{"formula": "eitelite Na2Mg(CO3)2", "case": "temperature: 300", "xc": "PBEsol", "phonon thermal conductivity κph in the best heat-conducting direction at 300 K (Boltzmann transport, PBEsol functional) [W/m·K]": 2.97, "lowest directional κL at 300 K from the PBEsol phonon Boltzmann transport equation [W/m·K]": 2.15, "PBEsol-BTE phonon thermal conductivity anisotropy factor (maximum/minimum) at T = 300 K": 1.38, "κl,avg (300 K, isotopically pure, BTE, PBEsol) [W/m·K]": 2.71, "mean relative phonon linewidth at 300 K (BTE, PBEsol) [%]": 4.4, "Λ50 (PBEsol phonon BTE, 300 K) [nm]": 6.4}